N dangling bond (backed by two Si) near the interface of Si$_{3}$N$_{4}$ on the polar faces of Al$_{0.25}$Ga$_{0.75}$N, 5.3 Å on the a-Si$_{3}$N$_{4}$ side of interface 1, Al$_{0.25}$Ga$_{0.75}$N(0001) metal face; TASK (remark: one site in one model; shallow levels aren't counted); stable charge with the Fermi level at the VBM of Al0.25Ga0.75N 1 e; stable charge with the Fermi level at the CBM of Al0.25Ga0.75N -1 e